Calculated properties

Sc2Ag in Cmcm, orthorhombic; r²SCAN; crystallographic density D_x: 5.09 g/cm^3
SrMnS2 in P21/c; r²SCAN; formation energy: -1.76 eV per atom